{"formula": "CaAl2ZrO6", "sg": "R32", "xc": "HSE06", "electron effective mass [m_e]": 1.30}